α-Al2O3, Ge_Al defect, charge -2, spin 1/2, about C3 symmetry, nucleus: Al with 6 O at 1.86 to 1.97 Å, 3.21 Å from the atom with the most spin | PBEsol on HSE06 geometries (remark: this charge is never the stable one) | quadrupole coupling eQVzz/h of ²⁷Al: 2.54 MHz | net spin on the atom (in its Voronoi cell): 0.001 electrons
w-AlN, N_Al defect, charge +3, spin 1/2, about Cs symmetry, nucleus: Al with 4 N at 1.88 to 1.91 Å, 3.37 Å from the atom with the most spin | r2SCAN on HSE06 geometries | quadrupole coupling eQVzz/h of ²⁷Al: 2.20 MHz | net spin on the atom (in its Voronoi cell): -0.001 electrons